Simulation summary

Hf solute in NbSi₂ in P6₂22, no. 180 (rich limits from the elemental reference phases or the onset of spontaneous vacancy formation, neglecting secondary compound phases) was studied in RPBE on r²SCAN geometries (remark: the same calculation in r2SCAN missed its lab check; this route is in doubt), where its equilibrium activation energy of diffusion by Nb vacancies, from its most stable site (Nb-rich) equals 8.14 eV and its equilibrium activation energy of diffusion by Nb vacancies, from its most stable site (Si-rich) equals 6.56 eV.
Within HISS, oxygen interstitial (O_i) in a-In-Ga-Zn-O with In:Ga:Zn = 10:1:1 (site whose q = 0 optimized structure is a peroxide, cation distances 2.12 Å (In) and 2.15 Å (Ga) for one O, 2.17 and 2.18 Å (both In) for the other) (remark: a learned potential made the glass; not checked against measurements, and a related check on crystals missed; a single hole may be bound too weakly; one site in one model; includes a lasting rearrangement of the glass; a lower form of another sort isn't counted) is found to have a transition level below conduction band (-1/-2) of 1.34 eV and a transition level above valence band (-1/-2) of 1.57 eV.
interstitially incorporated Ni in amorphous Al₃O₃N (ground-state site in each structural model, averaged over models) was studied in r²SCAN (remark: not checked against measurements; a learned potential made the glass), where its transition level above valence band (+3/+2) equals 0.07 eV, its transition level above valence band (+2/+1) equals 1.40 eV, its transition level above valence band (+1/0) equals 2.16 eV and its transition level above valence band (0/-1) equals 3.60 eV.
Within rev-vdW-DF2, Al(CH₃)₂Cl* dissociation to Al(CH₃)₂* + Cl* on the (110) face of Al-terminated Al₃Ti carrying 8.6 CH₃ per nm² (periodic surface cell of 1.4 square nanometres) (remark: the layer has a lower arrangement that the search missed; the saddle has no imaginary mode on a rigid slab; the surface itself rearranges; the layer rearranges into a lower form than its reference; the layer is metastable; a reactant or product has no intact minimum) is found to have a Al-Cl distance in the transition state (breaking bond) of 3.19 Å.
Within DFT-LDA, monoclinic (P21/c) Hf₀.₅Zr₀.₅O₂ with Ta on 12.5% of cation sites and N on 6.25% of anion sites (σ = 0, single SQS configuration, Hf₁₄Zr₁₄Ta₄O₆₀N₄) (remark: not checked against measurements) is found to have a mean optical permittivity of 5.52.
A surface Ir atom (bonded to 9 Ir, and to F of the adsorbate; 1.3 Å below the adsorbate-free surface's top heavy atom) beside intact adsorbed CF3 on (2×2)-O_fcc/Ir(111) at θ_O = 0.25 (adsorbate coverage of 0.98 per nm²) was studied in PBEsol ΔSCF on r²SCAN+rVV10 geometries (remark: its lab check passed, but had no case like this; a bond of the surface opens), where its core-level Ir 4f7/2 binding energy (from the Fermi level, calibrated to one measured line) equals 60.33 eV and its core-level Ir 4f7/2 binding-energy shift (relative to the substrate's own line) equals -0.48 eV.
Within r²SCAN+rVV10, one Kr atom in MgSiO₃ in the amorphous state (min.-energy site, 1 cell, d(center–nearest atom) = 2.33 Å in pristine glass, min. contact d(Kr···O) = 2.74 Å) (remark: not checked against measurements; a learned potential made the glass; bonds of the glass change) is found to have a solution energy (from the free gas, negative if bound) of 0.76 eV and a zero-point correction to the solution energy of 0.02 eV.
Within GGA-PBEsol, gold diffusion along the CSL heterointerface of Cu(111) and N-terminated TaN(0001) in the WC structure (coincidence-site match of 4:3 surface cells, θ = 30°, TaN strain -0.6%, -0.6%) (remark: the same calculation in r2SCAN missed its lab check; an idealized interface) is found to have an energy of the substitutional Au above the most stable state of Au there of 0.00 eV and an energy of the pair of substitutional Au and a vacancy on Cu sites above the most stable state of Au there of 0.36 eV.